Calculated properties

When a C vacancy near the interface of SiO2 on 4H-SiC(11-20) (in 4H-SiC, d = 3.8 Å from interface 2, site CN = 4 (Si)) is calculated with HSE06 (remark: one site in one model; a metastable level; a nearby site is lower; a lower state of another sort isn't counted; this method missed its lab check), the ε(+2/+1) − E_VBM, 4H-SiC is 1.45 eV, the depth of the +2/+1 charge transition level below the conduction band edge of 4H-SiC is 1.69 eV, the (+2/+1) charge transition level above the VBM of amorphous SiO2 is 3.57 eV and the CTL (+2/+1) depth below the a-SiO2 CBM is 3.90 eV.